First-principles data

DFT-HSE06 predicts that LaTi2Al4 (I4/mmm, no. 139) (remark: without LO-TO splitting) has a maximum zone-center phonon frequency (no LO-TO splitting) of 313 1/cm. DFT-r2SCAN gives SbGa3P3As (R3m, no. 160) a mean atomic volume of 23 Å^3/atom.